formula	symmetry	system	method	remark	result	expt.
TaReP2	P-6m2, hexagonal	(10-12) surface plane	r²SCAN	-	surface energy γ 1.62 J m⁻²	-
beta-In2Se3	-	-	HSE06 with spin-orbit coupling where it matters, at 300 K	-	electron density-of-states effective mass (HSE06) 1.75 m0	-
SrNd3Te4	Pm-3m, cubic	-	PBEsol	-	bulk modulus 58 GPa	-
Cu3Ta2O8	P-1, triclinic	-	r²SCAN	-	net magnetic moment μ 0.00 μ_B/atom	-
Lu3Mg2AlTi2O12	I41/acd, tetragonal	-	r²SCAN	-	bulk modulus 162 GPa	-
Sc2ZrSe3	P-3m1, trigonal	-	r²SCAN+rVV10	-	ΔEf -1.62 eV per atom	-
Heusler Co2FeGa	-	-	r²SCAN	-	width of the transparency window above the lowest plasmon 0.00 eV; hyperbolic bandwidth 0.00 eV; C* 15; CIE L* 86; a* -10; b* (yellowness/blueness) 12	-
NiBe3	I4/mmm	-	PBEsol	-	density 4.30 g/cc; E_hull (compound itself excluded from the hull) 11 meV per atom; electronic DOS g(EF) 0.25 per eV per atom	-
SrMg2N2	Pnma, orthorhombic	-	HSE06	-	volume 13.9 Å3/atom	-
V2BeSi3	C2221, orthorhombic	spin-orbit: if heavy	anisotropic Eliashberg theory in r²SCAN	-	anisotropic Eliashberg Tc (r2SCAN, with any spin-orbit correction) 0.0 K	-
GeRu3O8	Pmmm, orthorhombic	double counting: following, bands: r2scan, kelvin: 600, wavelength: 633	r²SCAN+DMFT at 600 K with no U on the anions, paramagnetic, from the conductivity under 0.5 eV	as a metal, which may be false	DMFT plasma energy from the partial conductivity sum rule with a cutoff of 0.5 eV 3.15 eV	-
Ag2Te3	Fdd2	-	r²SCAN+rVV10	-	net magnetic moment μ 0.00 μ_B/atom	-
Ni3GaTe2	R3m, rhombohedral	-	phonons alone in r²SCAN, at 300 K	-	electron λ_mfp (300 K, r2SCAN) 7.2 nm	-
AlTaO4	P2/c	-	HSE06	-	calculated min. direct gap 5.61 eV; density 7.52 g/cc; E_hull (compound itself excluded from the hull) 21 meV per atom	AlTaO4 (alumotantite, Pbcn): density = 7.47 g/cm³
Co7ZnB4	Pmm2, orthorhombic	-	r²SCAN	the magnetic order is undecided	net magnetic moment μ 0.16 μ_B/atom	-
LiSiB6	Cmce	-	r²SCAN+rVV10	-	volume 8.8 Å3/atom	-